{"compound": "a-InGaZnO (In:Ga:Zn = 10:1:1)", "system": "In atom (bonded to 6 O; 2.81 Å from the defect) at interstitial H (charge +1; as a hydroxyl; nearest metals In at 2.8 Å, Zn at 2.8 Å, In at 2.9 Å, Ga at 3.4 Å and In at 3.7 Å)", "method": "HSE06 on r2SCAN geometries", "remark": "such values missed their lab check, which had only other elements; a learned potential made the glass; includes a lasting rearrangement of the glass", "quadrupole coupling constant C_Q of ¹¹⁵In [MHz]": -250}
{"compound": "amorphous indium gallium oxide with an atomic In:Ga ratio of 3:1", "system": "In atom (bonded to 5 O; to 6 O without the defect; 3.60 Å from the defect) at an O vacancy holding two H (charge 0; as two H on metals; the missing O was bonded to 4 In; nearest metals In at 2.2 Å, In at 2.2 Å, In at 2.2 Å, In at 2.4 Å and In at 3.7 Å)", "method": "r2SCAN meta-GGA", "remark": "such values missed their lab check, which had only other elements; a learned potential made the glass; the sign means little, as η is near 1", "quadrupole coupling constant C_Q of ¹¹⁵In [MHz]": 268, "η (EFG)": 0.94}
{"compound": "a-InGaZnO (In:Ga:Zn = 3:2:1)", "system": "In atom (bonded to 5 O; 3.88 Å from the defect) at an O vacancy with one H 2.8 Å away (charge -1; as H on metal; the missing O was bonded to 4 In; the metals nearest to the vacant site are In at 1.7 Å, In at 2.0 Å, In at 2.2 Å, In at 2.4 Å and Ga at 3.4 Å)", "method": "r2SCAN meta-GGA", "remark": "such values missed their lab check, which had only other elements; a learned potential made the glass; it may ionize in a larger cell; metals trap two of the electrons, and in HSE06 such forms are almost never as stable as charge +1", "quadrupole coupling constant C_Q of ¹¹⁵In [MHz]": 239, "η (EFG)": 0.68}
{"compound": "amorphous In-Ga oxide (In:Ga = 2:1)", "system": "In atom (with a share of the trapped electrons; neighbours O at 2.17, 2.19, 2.24 and 2.30 Å; nearest metal In at 2.86 Å; 5.88 Å from the defect) at interstitial H (charge -1; as a hydroxyl; nearest metals In at 2.6 Å, In at 2.6 Å, In at 2.8 Å, In at 2.9 Å and In at 3.3 Å)", "method": "r2SCAN meta-GGA", "remark": "such values missed their lab check, which had only other elements; a learned potential made the glass; metals trap two of the electrons, and in HSE06 such forms are almost never as stable as charge +1; the sign means little, as η is near 1", "quadrupole coupling constant C_Q of ¹¹⁵In [MHz]": -227, "η (EFG)": 0.92}
{"compound": "amorphous indium zinc oxide with an atomic In:Zn ratio of 5:1", "system": "In atom (bonded to 5 O; to 6 O without the defect; 2.54 Å from the defect) at an O vacancy (charge 0; the missing O was bonded to 2 In and 1 Zn; nearest metals Zn at 1.7 Å, In at 2.1 Å, In at 2.5 Å, Zn at 2.7 Å and In at 3.0 Å)", "method": "LAK on r2SCAN geometries", "remark": "such values missed their lab check, which had only other elements; a learned potential made the glass; it may ionize in a larger cell", "quadrupole coupling constant C_Q of ¹¹⁵In [MHz]": -245}
{"compound": "amorphous In-Zn oxide (In:Zn = 2:1)", "system": "In atom (bonded to 5 O; 3.91 Å from the defect) at interstitial H (charge -1; as H on metal; nearest metals Zn at 1.7 Å, In at 1.9 Å, Zn at 2.8 Å, Zn at 3.0 Å and Zn at 3.4 Å)", "method": "LAK on r2SCAN geometries", "remark": "such values missed their lab check, which had only other elements; a learned potential made the glass; usually not the lowest form at this charge; includes a lasting rearrangement of the glass", "quadrupole coupling constant C_Q of ¹¹⁵In [MHz]": 244}
{"compound": "a-InGaZnO (In:Ga:Zn = 4:1:1)", "system": "In atom (bonded to 6 O; 3.92 Å from the defect) at an O vacancy holding one H (charge +1; as H on metal; the missing O was bonded to 2 In, 1 Ga and 1 Zn; nearest metals Ga at 1.9 Å, In at 2.3 Å, Zn at 2.5 Å, In at 2.7 Å and In at 3.9 Å)", "method": "r2SCAN meta-GGA", "remark": "such values missed their lab check, which had only other elements; a learned potential made the glass", "quadrupole coupling constant C_Q of ¹¹⁵In [MHz]": -84, "η (EFG)": 0.83}
{"compound": "a-InGaZnO (In:Ga:Zn = 1:2:1)", "system": "In atom (with a share of the trapped electrons; neighbours O at 2.10, 2.12, 2.26 and 2.57 Å; nearest metal Ga at 2.72 Å; 1.48 Å from the defect) at an O vacancy with one H 3.3 Å away (charge -1; as H on metal; the missing O was bonded to 2 Ga and 1 Zn; the metals nearest to the vacant site are In at 1.5 Å, Ga at 1.8 Å, Zn at 2.1 Å, In at 3.2 Å and Ga at 3.3 Å)", "method": "HSE06 on r2SCAN geometries", "remark": "such values missed their lab check, which had only other elements; a learned potential made the glass; metals trap two of the electrons, and in HSE06 such forms are almost never as stable as charge +1", "quadrupole coupling constant C_Q of ¹¹⁵In [MHz]": -368, "η (EFG)": 0.62}
{"compound": "amorphous indium gallium oxide with an atomic In:Ga ratio of 1:2", "system": "In atom (bonded to 6 O; 3.82 Å from the defect) at an O vacancy holding two H (charge 0; as two H on metals; the missing O was bonded to 2 In and 1 Ga; nearest metals Ga at 1.9 Å, Ga at 2.7 Å, In at 2.9 Å, Ga at 3.2 Å and In at 3.3 Å)", "method": "HSE06 on r2SCAN geometries", "remark": "such values missed their lab check, which had only other elements; a learned potential made the glass", "quadrupole coupling constant C_Q of ¹¹⁵In [MHz]": -194}
{"compound": "a-InGaZnO (In:Ga:Zn = 1:4:1)", "system": "In atom (bonded to 6 O; 3.94 Å from the defect) at an O vacancy holding one H (charge +1; as H on metal; the missing O was bonded to 2 Ga; nearest metals Ga at 1.8 Å, Ga at 2.4 Å, Zn at 2.7 Å, Ga at 2.9 Å and Zn at 3.0 Å)", "method": "LAK on r2SCAN geometries", "remark": "such values missed their lab check, which had only other elements; a learned potential made the glass", "quadrupole coupling constant C_Q of ¹¹⁵In [MHz]": 257}
{"compound": "amorphous indium zinc oxide with an atomic In:Zn ratio of 1:1", "system": "In atom (bonded to 4 O; 3.60 Å from the defect) at interstitial H (charge -1; as a hydroxyl; nearest metals Zn at 2.6 Å, Zn at 2.6 Å, In at 2.7 Å, In at 2.7 Å and Zn at 3.0 Å)", "method": "r2SCAN meta-GGA", "remark": "such values missed their lab check, which had only other elements; a learned potential made the glass; it may ionize in a larger cell; metals trap two of the electrons, and in HSE06 such forms are almost never as stable as charge +1; includes a lasting rearrangement of the glass", "quadrupole coupling constant C_Q of ¹¹⁵In [MHz]": 325, "η (EFG)": 0.15}
{"compound": "non-crystalline InGaZnO4", "system": "In atom (bonded to 5 O; 3.92 Å from the defect) at an O vacancy holding one H (charge -1; as H on metal; the missing O was bonded to 1 In and 2 Ga; nearest metals Ga at 1.7 Å, Ga at 1.8 Å, In at 2.4 Å, Zn at 2.8 Å and Zn at 3.2 Å)", "method": "r2SCAN meta-GGA", "remark": "such values missed their lab check, which had only other elements; a learned potential made the glass; metals trap two of the electrons, and in HSE06 such forms are almost never as stable as charge +1", "quadrupole coupling constant C_Q of ¹¹⁵In [MHz]": 273, "η (EFG)": 0.48}